Simulation summary

Formula, Case, Theory, Remark, Result
isolated slab with 6 metal-atom layers built from bulk ferroelectric Pca21 ZrO₂ in the (001) orientation, "polar c axis, NH₂⁻ groups added to the positive face and H⁺ ions to the negative face, 1 of each per 27 Å² surface cell", r²SCAN+rVV10, not checked against measurements, mean bond length of NH2 bound to 2 cations (at the polarization's positive face) 2.36 Å; mean Bader charge of NH2 bound to 2 cations (at the polarization's positive face) -0.66 e; mean bond length of O bound to 2 cations (at the polarization's positive face) 1.99 Å; mean Bader charge of O bound to 2 cations (at the polarization's positive face) -1.29 e; mean bond length of O bound to 4 cations (at the polarization's positive face) 2.20 Å; mean Bader charge of O bound to 4 cations (at the polarization's positive face) -1.36 e
isolated slab with 6 metal-atom layers built from bulk ferroelectric Pca21 HfO₂ in the (001) orientation, "polar c axis, NH₂⁻ groups added to the positive face and H⁺ ions to the negative face, 1 of each per 26 Å² surface cell", r²SCAN+rVV10, not checked against measurements, mean bond length of NH2 bound to 2 cations (at the polarization's positive face) 2.34 Å; mean Bader charge of NH2 bound to 2 cations (at the polarization's positive face) -0.65 e; mean bond length of O bound to 2 cations (at the polarization's positive face) 1.98 Å; mean Bader charge of O bound to 2 cations (at the polarization's positive face) -1.29 e; mean bond length of O bound to 4 cations (at the polarization's positive face) 2.18 Å; mean Bader charge of O bound to 4 cations (at the polarization's positive face) -1.35 e
"anatase TiO₂ (100) (bulk I41/amd, free-standing slab, 8 cation layers)", "2×1 slab, coverage of 2 NH₃ per 72 Å² on each face", r²SCAN+rVV10, not checked against measurements, mean bond length of NH2 bound to 2 cations (at the surface) 2.13 Å; mean Bader charge of NH2 bound to 2 cations (at the surface) -0.51 e; mean bond length of NH3 bound to 1 cation (at the surface) 2.25 Å; mean Bader charge of NH3 bound to 1 cation (at the surface) 0.09 e; mean bond length of O bound to 2 cations (at the surface) 1.84 Å; mean Bader charge of O bound to 2 cations (at the surface) -1.06 e